Formula & Symmetry & System & Theory & Nuclear quadrupole coupling constant (NQCC) of gallium-69 [MHz] & Quadrupole asymmetry parameter & Integrated spin magnetization in the atom's Voronoi volume [electrons] & Integrated s spin density inside the atomic PAW sphere [electrons] & Spin-up minus spin-down p occupation in the atom's PAW sphere [electrons] & Atomic d spin population ρ$_d$ (PAW sphere) [electrons] \\
\hline
wurtzite GaN & P63mc & Fe on Ga's site next to interstitial N, charge 0, spin 2, about Cs symmetry, nucleus: Ga with 4 N at 1.94 to 1.96 Å, 3.18 Å from the atom with the most spin & HSE06 & -6.78 & 0.45 & 0.002 & 0.001 & 0.001 & 0.001 \\